DFT results

| Formula | measured | Theory | Remark | Result |
|---|---|---|---|---|
| BaAg2 (112) grown on cubic HfO2 (111) | - | r²SCAN+rVV10 | this method failed a lab check: work of separation | work of separation 0.74 J/m² |
| Pm-3m Ca3BiN(100) on Pnna GeAsSe(001) | - | r²SCAN+rVV10 | - | work of separation 1.03 J/m²; shortest distance across 1.79 Å; interface dipole -1.99 eV |
| Ag (001) on polar orthorhombic hafnia-structured ZrO2 (110) | Ag on ZrO2: work of adhesion 0.43 J/m² (liquid metal) | r²SCAN+rVV10 | this method failed a lab check: a work of adhesion's change between two substrates | work of separation 0.99 J/m²; work of adhesion (at most twice the metal's surface energy) 0.99 J/m²; contact angle 104 degrees |
| SnTe (110) grown on Sr3BiN (110) | - | r²SCAN+rVV10 | - | work of separation 0.67 J/m²; shortest distance across 3.22 Å; interface dipole 2.45 eV |
| CuBr (100) grown on InGaN2 (100) [wurtzite (11-20)] | - | r²SCAN+rVV10 | - | work of separation 1.22 J/m²; shortest distance across 1.87 Å; interface dipole 0.28 eV |
| BaI2 (100) grown on TiO2 (112) (I41/amd) | - | r²SCAN+rVV10 | - | work of separation 0.55 J/m²; shortest distance across 2.61 Å; interface dipole 0.07 eV |
| Cr(110) on V-ended V3Si(111) (A15 structure) | - | r²SCAN+rVV10 | - | work of separation 4.06 J/m²; work of adhesion (at most twice the metal's surface energy) 4.06 J/m²; contact angle 73 degrees; spacing 1.91 Å |
| P42/nmc ZrO2(001) on Cmc21 Si2N2O(110) | - | r²SCAN+rVV10 | - | work of separation 2.65 J/m²; shortest distance across 1.66 Å; interface dipole -0.45 eV |
| Fm-3m LaS(100) on Pm-3m PaIr3(100) | - | r²SCAN+rVV10 | - | work of separation 3.29 J/m²; shortest distance across 3.03 Å; contact potential -3.06 eV |
| BAs (110) grown on PbZrO3 (100) | - | r²SCAN+rVV10 | - | work of separation 0.65 J/m²; shortest distance across 1.41 Å; interface dipole 0.43 eV |
| Fe (110) on corundum-structured Al2O3 (01−12) | Fe on Al2O3 (α): work of adhesion 0.8 J/m² (solid gamma-Fe, hydrogen atmosphere, high temperature, contact angle) | r²SCAN+rVV10 | this method failed a lab check: a work of adhesion's change between two substrates | work of separation 1.65 J/m²; work of adhesion (at most twice the metal's surface energy) 1.65 J/m²; contact angle 115 degrees |
| IrO2 (100) grown on Ru5Si3 (010) | - | r²SCAN+rVV10 | - | work of separation 3.29 J/m²; shortest distance across 1.69 Å; contact potential 1.70 eV |